Calculated properties

cubic SrYZnTaO<sub>6</sub> in F-43m, No. 216
functional: MACE-MPA-0 (machine-learned potential)
formation energy: -2.74 eV/atom

Hf3NbO8 in P-4m2
functional: PBE
remark: doubtful: it includes the strain energy of another functional's geometry
formation energy: -3.32 eV/atom

cubic ZrAg in Pm-3m, No. 221
functional: optB88-vdW
remark: doubtful: it includes the strain energy of another functional's geometry
formation energy: 0.01 eV/atom

hexagonal Ga<sub>2</sub>B<sub>2</sub>N<sub>3</sub>P in P-6m2, No. 187
functional: PBE
remark: doubtful: it includes the strain energy of another functional's geometry
formation energy: 1.38 eV/atom

monoclinic Ge<sub>11</sub>Sn in Cm, No. 8
functional: PET-OMAD-S (machine-learned potential)
formation energy: 0.02 eV/atom

tetragonal Hf<sub>2</sub>CoCu in P4/mmm, No. 123
functional: AM05
remark: doubtful: it includes the strain energy of another functional's geometry
formation energy: -0.24 eV/atom

tetragonal NbCo<sub>2</sub>Al in P4/mmm, No. 123
functional: r²SCAN
remark: doubtful: it includes the strain energy of another functional's geometry
formation energy: -0.26 eV/atom

hexagonal Ga<sub>2</sub>SeS in P-6m2, No. 187
functional: PBE+D3(BJ)
formation energy: -0.64 eV/atom

tetragonal Mg<sub>2</sub>HgZnO<sub>4</sub> in P4mm, No. 99
functional: AM05
remark: doubtful: it includes the strain energy of another functional's geometry
formation energy: -1.70 eV/atom

NaNbOH3 in P-1
functional: WC
formation energy: -0.71 eV/atom

tetragonal Pb<sub>2</sub>HfZrO<sub>6</sub> in P4/mmm, No. 123
functional: LDA
remark: doubtful: it includes the strain energy of another functional's geometry
formation energy: -2.80 eV/atom

tetragonal CoNi<sub>2</sub>Fe<sub>2</sub> in I4/mmm, No. 139
functional: MACE-MPA-0 (machine-learned potential)
formation energy: 0.01 eV/atom

Lu4InNbO10 in Cc
functional: PBEsol
remark: doubtful: it includes the strain energy of another functional's geometry
formation energy: -3.08 eV/atom

rhombohedral CdBe<sub>4</sub>S<sub>4</sub>Te in R3m, No. 160
functional: PET-OMat-S (machine-learned potential)
formation energy: -0.79 eV/atom

orthorhombic YScAl<sub>2</sub>N<sub>4</sub> in Fmmm, No. 69
functional: r²SCAN
remark: doubtful: it includes the strain energy of another functional's geometry
formation energy: -1.56 eV/atom

orthorhombic Co<sub>5</sub>Pd in Amm2, No. 38
functional: PBEsol
formation energy: 0.05 eV/atom